r2SCAN+U+rVV10 gives K2TlVCl6 (space group P-1) an electron density of states mass of 5.7 m_e, an effective density of conduction states at 300 K of 3.4e+20 per cm³, a distance to the next conduction band of its spin of 1.17 eV, a hole mass of 5.4 m_e, a hole density of states mass of 5.3 m_e and an effective density of valence states at 300 K of 3.1e+20 per cm³.

r2SCAN+U gives NbVO4 (space group P21/c) an electron density of states mass of 1.5 m_e, an effective density of conduction states at 300 K of 4.5e+19 per cm³, a distance to the next conduction band of its spin of 0.02 eV, a hole mass of 6.6 m_e, a hole density of states mass of 11 m_e and an effective density of valence states at 300 K of 8.7e+20 per cm³.

r2SCAN+rVV10 gives C24H34O2S2 (space group P-1) an electron density of states mass of 6.7 m_e, an effective density of conduction states at 300 K of 4.4e+20 per cm³, a distance to the next conduction band of 0.29 eV, a hole mass of 11 m_e, a hole density of states mass of 7.2 m_e and an effective density of valence states at 300 K of 4.9e+20 per cm³.

r2SCAN gives Li2TiN2 (space group P-3m1) an electron density of states mass of 2.6 m_e, an effective density of conduction states at 300 K of 1e+20 per cm³, a distance to the next conduction band of 1.75 eV, a hole mass of 0.50 m_e, a hole density of states mass of 1.3 m_e and an effective density of valence states at 300 K of 3.7e+19 per cm³.

r2SCAN predicts that ScPaS3 (space group Cmcm) has an electron density of states mass of 5.1 m_e, an effective density of conduction states at 300 K of 2.9e+20 per cm³, a distance to the next conduction band of its spin of 0.03 eV, a hole mass of 3.9 m_e, a hole density of states mass of 7.6 m_e and an effective density of valence states at 300 K of 5.3e+20 per cm³.

r2SCAN+rVV10 gives GeP2S6 (space group R3) an electron density of states mass of 0.45 m_e, an effective density of conduction states at 300 K of 7.6e+18 per cm³, a distance to the next conduction band of 2.43 eV, a hole mass of 1.9 m_e, a hole density of states mass of 7.5 m_e and an effective density of valence states at 300 K of 5.1e+20 per cm³.

r2SCAN gives Mg2PBr (space group R-3m) an electron density of states mass of 0.72 m_e, an effective density of conduction states at 300 K of 1.5e+19 per cm³, a distance to the next conduction band of 1.33 eV, a hole mass of 0.78 m_e, a hole density of states mass of 2.5 m_e and an effective density of valence states at 300 K of 9.7e+19 per cm³.

r2SCAN+rVV10 gives ReF6 (space group Pnma) an electron density of states mass of 9.7 m_e, an effective density of conduction states at 300 K of 7.6e+20 per cm³, a distance to the next conduction band of its spin of 0.00 eV, a distance to the conduction bottom of the other spin of 0.37 eV, a hole mass of 24 m_e and a hole density of states mass of 12 m_e.

r2SCAN predicts that K2Ca3F8 (space group C2/m) has an electron density of states mass of 0.65 m_e, an effective density of conduction states at 300 K of 1.3e+19 per cm³, a distance to the next conduction band of 2.24 eV, a hole mass of 25 m_e, a hole density of states mass of 25 m_e and an effective density of valence states at 300 K of 3.2e+21 per cm³.

r2SCAN predicts that SrSn(PO4)2 (space group C2/m) has an electron density of states mass of 0.66 m_e, an effective density of conduction states at 300 K of 1.4e+19 per cm³, a distance to the next conduction band of 2.44 eV, a hole mass of 2.3 m_e, a hole density of states mass of 3.3 m_e and an effective density of valence states at 300 K of 1.5e+20 per cm³.

r2SCAN predicts that β-K2CO3 (space group C2/c) has an electron density of states mass of 0.60 m_e, an effective density of conduction states at 300 K of 1.2e+19 per cm³, a distance to the next conduction band of 1.55 eV, a hole mass of 6.3 m_e, a hole density of states mass of 10 m_e and an effective density of valence states at 300 K of 8.3e+20 per cm³.

r2SCAN+rVV10 predicts that NaTlAg2Cl6 (space group R3) has an electron density of states mass of 0.60 m_e, an effective density of conduction states at 300 K of 1.2e+19 per cm³, a distance to the next conduction band of 2.75 eV, a hole mass of 2.8 m_e, a hole density of states mass of 7.5 m_e and an effective density of valence states at 300 K of 5.2e+20 per cm³.

r2SCAN+rVV10 gives cubic Na3SbSe4 an electron density of states mass of 0.56 m_e, an effective density of conduction states at 300 K of 1.1e+19 per cm³, a distance to the next conduction band of 2.06 eV, a hole mass of 1.2 m_e, a hole density of states mass of 2.5 m_e and an effective density of valence states at 300 K of 9.7e+19 per cm³.

r2SCAN+rVV10 predicts that KPbBr3 (space group R3c) has an electron density of states mass of 2.6 m_e, an effective density of conduction states at 300 K of 1.1e+20 per cm³, a distance to the next conduction band of 0.00 eV, a hole mass of 0.48 m_e, a hole density of states mass of 0.45 m_e and an effective density of valence states at 300 K of 7.7e+18 per cm³.

r2SCAN+rVV10 predicts that TlPuH2Cl8 (space group P-1) has an electron density of states mass of 22 m_e, an effective density of conduction states at 300 K of 2.5e+21 per cm³, a distance to the next conduction band of its spin of 0.15 eV, a distance to the conduction bottom of the other spin of 0.56 eV, a hole mass of 1.5 m_e and a hole density of states mass of 1.9 m_e.

r2SCAN+rVV10 predicts that BaCaMgCl6 (space group P-31c) has an electron density of states mass of 0.84 m_e, an effective density of conduction states at 300 K of 1.9e+19 per cm³, a distance to the next conduction band of 0.18 eV, a hole mass of 5.8 m_e, a hole density of states mass of 13 m_e and an effective density of valence states at 300 K of 1.1e+21 per cm³.

r2SCAN predicts that Sr2YOsO6 (space group P21/c) has an electron density of states mass of 1.9 m_e, an effective density of conduction states at 300 K of 6.5e+19 per cm³, a distance to the next conduction band of its spin of 0.41 eV, a hole mass of 2.9 m_e, a hole density of states mass of 4.2 m_e and an effective density of valence states at 300 K of 2.2e+20 per cm³.

r2SCAN+rVV10 predicts that NaPmIn2I6 (space group R3) has an electron density of states mass of 4.4 m_e, an effective density of conduction states at 300 K of 2.3e+20 per cm³, a distance to the next conduction band of 0.00 eV, a hole mass of 2.2 m_e, a hole density of states mass of 2.5 m_e and an effective density of valence states at 300 K of 9.9e+19 per cm³.

r2SCAN+rVV10 predicts that Ba2SmInTe5 (space group Cmc21) has an electron density of states mass of 0.30 m_e, an effective density of conduction states at 300 K of 4.1e+18 per cm³, a distance to the next conduction band of 0.34 eV, a hole mass of 0.76 m_e, a hole density of states mass of 0.97 m_e and an effective density of valence states at 300 K of 2.4e+19 per cm³.

r2SCAN+U predicts that BaBiCoO4 (space group P-1) has an electron density of states mass of 18 m_e, an effective density of conduction states at 300 K of 1.9e+21 per cm³, a distance to the next conduction band of its spin of 0.00 eV, a hole mass of 21 m_e, a hole density of states mass of 12 m_e and an effective density of valence states at 300 K of 1.1e+21 per cm³.

r2SCAN+rVV10 gives cubic perovskite CsCaCl3 (space group Pm-3m) an electron density of states mass of 1.9 m_e, an effective density of conduction states at 300 K of 6.4e+19 per cm³, a distance to the next conduction band of 0.00 eV, a hole mass of 2.4 m_e, a hole density of states mass of 8.7 m_e and an effective density of valence states at 300 K of 6.5e+20 per cm³.

r2SCAN gives larsenite (PbZnSiO4) an electron density of states mass of 1.8 m_e, an effective density of conduction states at 300 K of 6.1e+19 per cm³, a distance to the next conduction band of 0.00 eV, a hole mass of 4.8 m_e, a hole density of states mass of 5.3 m_e and an effective density of valence states at 300 K of 3.1e+20 per cm³.

r2SCAN+rVV10 gives C13H14ClN (space group P21) an electron density of states mass of 4.6 m_e, an effective density of conduction states at 300 K of 2.5e+20 per cm³, a distance to the next conduction band of 0.14 eV, a hole mass of 4.2 m_e, a hole density of states mass of 4.4 m_e and an effective density of valence states at 300 K of 2.3e+20 per cm³.

r2SCAN+U predicts that Mg2Ta2VO8 (space group C2/c) has an electron density of states mass of 8.4 m_e, an effective density of conduction states at 300 K of 6.1e+20 per cm³, a distance to the next conduction band of its spin of 0.00 eV, a hole mass of 14 m_e, a hole density of states mass of 16 m_e and an effective density of valence states at 300 K of 1.6e+21 per cm³.